| Formula | Case | Functional | Remark | Result |
|---|---|---|---|---|
| perovskite CaTiO3 with 2 Na for Ca and 1 O vacancy in 8 formula units | lowest arrangement found, stress-free, space group P1 | HSE06 on r²SCAN+rVV10 geometries | not checked against measurements | calculated band gap 3.93 eV |
| Cd-substituted ZnS in the zinc blende structure, with a Cd cation site fraction of 41.7% | σ = 0, single SQS configuration, Zn$_{28}$Cd$_{20}$S$_{48}$ | HSE06 on r²SCAN+rVV10 geometries | this method missed its lab check | calculated band gap (counting any defect levels) 2.74 eV |
| (Ca, Ti) co-doped layered hexagonal AlN with 16.7% Ca and 16.7% Ti on the cation sites, layers held flat | film constrained in plane to the (0001) net of the wurtzite phase, equibiaxial strain +2%, alloy modeled by one Al$_{32}$Ca$_{8}$Ti$_{8}$N$_{48}$ SQS | HSE06 on r²SCAN+rVV10 geometries | this method missed its lab check | calculated band gap (counting any defect levels) 1.48 eV |
| sphalerite-type Al$_{0.75}$Sc$_{0.25}$N with Zn and Zr occupying 8.33% and 8.33% of the cation sublattice, respectively | σ = 0, single SQS configuration, Al$_{28}$Sc$_{12}$Zr$_{4}$Zn$_{4}$N$_{48}$ | HSE06 on r²SCAN+rVV10 geometries | this method missed its lab check | calculated band gap (counting any defect levels) 3.02 eV |
| tetragonal (P42/nmc) ZrO2 with Al on 3.12% of the cation sites and Cl on 1.56% of the anion sites | stress-free, one quasi-random Zr31AlO63Cl cell | HSE06 | not checked against measurements | calculated band gap (counting any defect levels) 5.56 eV |
| wurtzite-type AlN with magnesium substituted on 16.7% and titanium on 16.7% of the cation sites | uniform switching path through layered-hexagonal, (0001) film, ε$_{biax}$ = +3%, one quasirandom Al$_{32}$Mg$_{8}$Ti$_{8}$N$_{48}$ cell | HSE06 on r²SCAN+rVV10 geometries | - | calculated band gap (at the transition state) 1.53 eV |
| Hf$_{0.75}$Zr$_{0.25}$O$_{2}$, tetragonal, S.G. P42/nmc, 3.12% of cation sites occupied by Ge | σ = 0, single SQS configuration, Hf$_{23}$Zr$_{8}$GeO$_{64}$ | HSE06 | not checked against measurements | calculated band gap (counting any defect levels) 6.10 eV |
| Y/Cl co-substituted polar orthorhombic ZrO$_{2}$, Y at 6.25% of the cation sublattice and Cl at 3.12% of the anion sublattice | stress-free, single Zr$_{30}$Y$_{2}$O$_{62}$Cl$_{2}$ special quasirandom structure, collective polarization reversal through the Pbcm intermediate with oxygen crossing the cation planes | HSE06 on r²SCAN+rVV10 geometries | - | calculated band gap (at the transition state) 5.31 eV |
| polar orthorhombic (Pca21) ZrO2 with Al on 6.25% of the cation sites and W on 3.12% of the cation sites | stress-free, one quasi-random Zr29Al2WO64 cell, uniform polarization reversal with the polar and spacer layers swapping roles | HSE06 on r²SCAN+rVV10 geometries | - | calculated band gap (at the transition state) 4.11 eV |
| bilayer of WSiGeN4 (N-Si-N-W-N-Ge-N from the bottom) in AbBcBbA CbBaBbC stacking | atomic planes listed from the bottom, A/B/C for anions and a/b/c for cations | r²SCAN+rVV10 | not checked against measurements | calculated band gap 1.32 eV |
| Sr+Nb co-substituted HfO$_{2}$ with the tetragonal P42/nmc structure (cation-site fractions: 3.12% Sr, 6.25% Nb) | σ = 0, single SQS configuration, Hf$_{29}$Nb$_{2}$SrO$_{64}$ | HSE06 on r²SCAN+rVV10 geometries | not checked against measurements; the tetragonal cell is distorted, and is tetragonal only on average | calculated band gap (counting any defect levels) 4.85 eV |
| ZrO$_{2}$ in the antipolar Pbca structure, dual-substituted on the cation sublattice with 3.12% Zn and 3.12% W | σ = 0, single SQS configuration, Zr$_{30}$ZnWO$_{64}$ | LDA | not checked against measurements | calculated band gap (counting any defect levels) 2.41 eV |
| a 6-layer stack of WSe2 in AbA BcB AbA CaC AbA BcB stacking | sites lettered from the bottom, anions in capitals | HSE06 on r²SCAN+rVV10 geometries | not checked against measurements | calculated band gap 1.61 eV |
| hexagonal wurtzite Al$_{0.67}$Sc$_{0.33}$N with a cation-site Hf fraction of 4.17% and an anion-site C fraction of 4.17% | σ = 0, single SQS configuration, Al$_{30}$Sc$_{16}$Hf$_{2}$C$_{2}$N$_{46}$ | HSE06 on r²SCAN+rVV10 geometries | this method missed its lab check | calculated band gap (counting any defect levels) 3.34 eV |
| vacancy-compensated Gd-doped Pca2₁ HfO$_{2}$, Gd on 6.25% of cation sites and vacancies on 1.56% of O sites | (111) epitaxial film, +3% biaxial strain, alloy modeled by one Hf$_{30}$Gd$_{2}$O$_{63}$ SQS, polarization reversal of 32 formula units along the lowest path found without constraints | HSE06 on r²SCAN+rVV10 geometries | 4f levels left out | calculated band gap (at the transition state) 5.16 eV |
| antipolar o-ZrO$_{2}$ (Pbca) | -1% biaxial strain relative to the polar phase's (101) plane, lowest-energy orientation for this phase | LDA | not checked against measurements | calculated band gap 3.85 eV |